{"formula": "ordered In0.5Al0.5N", "sg": "P-4m2", "xc": "GW (G0W0@PBE)", "theoretical E_gap [eV]": 2.0, "experimental value": "In0.5Al0.5N (alloy, wurtzite, P63mc): optical gap 2.56 eV (film, sputtered on sapphire, degenerate n-type 10^20-10^21 cm-3, Burstein-Moss shifted)"}
{"formula": "RuCoSnAl", "sg": "P4mm", "case": "-2% biaxial strain in the (001) plane", "xc": "DFT-PBE", "perpendicular strain ε⊥ along the (001) normal [%]": 1.897}